DFT results

Task: estimate the r2SCAN+rVV10 result for the band of the O-H stretch of weakly hydrogen-bonded OH bonded to Hf and Si (one mode per cell) at the reacting site after the step Hf-O-H* + HfCl4 → Hf-O-HfCl3* + HCl (earlier: HfCl4 binds at O-H and loses Cl as HCl, then H2O replaces the grafted group's Cl with OH, releasing HCl (three times)) on α-cristobalite SiO2(101) surface with 4.9 single silanol groups per nm² (1.6 nm² cell) (remark: not checked against measurements; the product may have lower forms).
Answer: infrared intensity (per cell, field normal to the surface) 20 km/mol

Q: What does GGA-PBEsol give for the band of the antisymmetric Si-H stretch of SiH2 bonded to two Ge (one mode per cell) at the reacting site after the step SiH2(g) → SiH2* (at the two atoms of one dimer (bare Ge and bare Ge)) on clean Si(001)-(2×1) surface (2.4 nm² cell) (remark: not checked against measurements; the product may have lower forms; rough, from few k-points)?
A: The infrared intensity (per cell, summed over both in-plane directions) is 81 km/mol.